Simulation summary

We ran SevenNet-l3i5 (machine-learned potential) on neutral antisite chromium on the aluminum sublattice in AlPt2Cr (P4/mmm) (32 atoms per supercell, pure elements as reference) and found that its defect formation energy is 1.31 eV.
When a neutral C vacancy (next to 3 Ta and 3 W) in Ti2WTa2C5 (R3m) (40-atom cell, from the pure elements) is calculated with HSE06 (remark: doubtful: it includes the strain energy of another functional's geometry), the defect formation energy is -0.45 eV.
When a neutral sulfur-site vacancy (site 4 of 5) in ordered CdS0.625Te0.375 (Cm) (32 atoms per supercell, pure elements as reference) is calculated with r2SCAN, the defect formation energy is 2.99 eV.
When a neutral silicon-site vacancy (site 4 of 7) in Ni7PdGeSi7 (Pm) (32 atoms per supercell, pure elements as reference) is calculated with rev-vdW-DF2 (remark: doubtful: it includes the strain energy of another functional's geometry), the defect formation energy is 1.48 eV.
When a neutral interstitial carbon atom in Au3Nb13 (Pmmm) (Nb-rich environment, 32 atoms per supercell) is calculated with LDA (remark: doubtful: it includes the strain energy of another functional's geometry), the defect formation energy is 0.51 eV.
We ran PBEsol on a neutral Nb vacancy in NbWO4 (I41md) (36-atom cell, from the pure elements) and found that its defect formation energy is 3.37 eV.
We ran r2SCAN on a neutral iodine-site vacancy (next to 2 Ge) in Cs2GeI4 (I4/mmm) (35 atoms per supercell, pure elements as reference) and found that its defect formation energy is 2.25 eV.
We ran r2SCAN on a neutral tin-site vacancy in SnPt5 (Cmmm) (Sn-rich environment, 36 atoms per supercell) and found that its defect formation energy is 2.12 eV.
We ran SevenNet-l3i5 (machine-learned potential) on neutral antisite indium on the nickel sublattice in In2Cu2NiRhZr2 (P-4m2) (32 atoms per supercell, pure elements as reference) and found that its defect formation energy is 1.14 eV.
When a neutral lead-site vacancy (site 1 of 2) in SnTiPb2O6 (R3) (30 atoms per supercell, pure elements as reference) is calculated with r2SCAN, the defect formation energy is 4.72 eV.
We ran r2SCAN on neutral antisite aluminum on the arsenic sublattice (site 1 of 8) in Al3InB4As8 (Cm) (48 atoms per supercell, pure elements as reference) and found that its defect formation energy is 3.01 eV.
When a neutral tellurium-site vacancy (site 5 of 6) in Cd8SSeTe6 (Cm) (32 atoms per supercell, pure elements as reference) is calculated with PBEsol, the defect formation energy is 2.47 eV.
When neutral antisite thallium on the lanthanum sublattice in Tl2YLaS4 (P2/m) (32 atoms per supercell, pure elements as reference) is calculated with PET-OMat-S (machine-learned potential), the defect formation energy is 5.59 eV.
When neutral antisite tellurium on the platinum sublattice (next to 2 Ag and 4 Te) in AgPt2Te3 (P-3m1) (36 atoms per supercell, pure elements as reference) is calculated with MACE-MPA-0 (machine-learned potential), the defect formation energy is 1.09 eV.
When a neutral nickel-site vacancy in Ni4Pd4Pt (I4/mmm) (27 atoms per supercell, pure elements as reference) is calculated with HSE06 (remark: doubtful: it includes the strain energy of another functional's geometry), the defect formation energy is 0.68 eV.
We ran r2SCAN+SOC on a neutral interstitial boron atom in Al2YLa (Fm-3m) (32 atoms per supercell, pure elements as reference) and found that its defect formation energy is 0.86 eV.
When neutral antisite zirconium on the yttrium sublattice in ZrYN2 (P4/mmm) (32 atoms per supercell, pure elements as reference) is calculated with PET-MAD-S 1.6 (machine-learned potential), the defect formation energy is -0.30 eV.
When a neutral Sn-on-Se antisite (site 1 of 8) in Sn2Pt3S2Se8 (P3m1) (45-atom cell, from the pure elements) is calculated with rVV10, the defect formation energy is 0.43 eV.
We ran PBEsol on neutral antisite aluminum on the nickel sublattice (next to 8 Al, 1 Ni and 5 Rh) in Al2NiRh (P4/mmm) (24 atoms per supercell, pure elements as reference) and found that its defect formation energy is 1.54 eV.
When a neutral Sc-on-Pt antisite in Sc5PtPd2 (Fmmm) (32-atom cell, from the pure elements) is calculated with SevenNet-l3i5 (machine-learned potential), the defect formation energy is 3.24 eV.
When a neutral silicon-site vacancy in WV6Si (Pm-3) (32 atoms per supercell, pure elements as reference) is calculated with HSE06 (remark: doubtful: it includes the strain energy of another functional's geometry), the defect formation energy is 5.68 eV.
We ran LDA on a neutral palladium-site vacancy in Cu2PdSe4 (Imma) (28 atoms per supercell, pure elements as reference) (remark: doubtful: it includes the strain energy of another functional's geometry) and found that its defect formation energy is 2.43 eV.
We ran PBEsol on a neutral Si vacancy (site 3 of 6) in SnSi3C2Ge2 (Pm) (32-atom cell, from the pure elements) and found that its defect formation energy is 0.38 eV.
We ran PBEsol on a neutral magnesium-site vacancy (site 3 of 3) in SnMg4Sr2Ge3 (P-4m2) (30 atoms per supercell, pure elements as reference) and found that its defect formation energy is 0.50 eV.
We ran r2SCAN-L on a neutral sulfur-site vacancy (site 3 of 10) in W4NbS10 (Cm) (30 atoms per supercell, pure elements as reference) (remark: doubtful: it includes the strain energy of another functional's geometry) and found that its defect formation energy is 3.03 eV.
When a neutral C interstitial in Sc3Pd12Sb (P4/mmm) (32-atom cell, from the pure elements) is calculated with PET-OMAD-S (machine-learned potential), the defect formation energy is 1.78 eV.
We ran r2SCAN+SOC on neutral antisite titanium on the molybdenum sublattice (8-fold site) in MoTi (Pmmn) (Ti-rich environment, 32 atoms per supercell) (remark: doubtful: it includes the strain energy of another functional's geometry) and found that its defect formation energy is 0.29 eV.
When neutral antisite zinc on the germanium sublattice in SnZn2Ru4Ge (P4/mmm) (32 atoms per supercell, pure elements as reference) is calculated with r2SCAN, the defect formation energy is 1.08 eV.
We ran HSE06 on a neutral yttrium-site vacancy (next to 4 Ca and 8 Y) in Y2MgCa (P4mm) (32 atoms per supercell, pure elements as reference) (remark: doubtful: it includes the strain energy of another functional's geometry) and found that its defect formation energy is 1.72 eV.
When a neutral phosphorus-site vacancy (site 3 of 5) in Al3In3P5As (Pmm2) (24 atoms per supercell, pure elements as reference) is calculated with rMS-RPBEl, the defect formation energy is 4.17 eV.
When a neutral Br vacancy in CsInBr3 (R-3) (30-atom cell, from the pure elements) is calculated with MACE-MPA-0 (machine-learned potential), the defect formation energy is 1.61 eV.
When a neutral gallium-site vacancy in GaMg3 (P-6m2) (Mg-rich environment, 48 atoms per supercell) is calculated with MS0 (remark: doubtful: it includes the strain energy of another functional's geometry), the defect formation energy is 0.07 eV.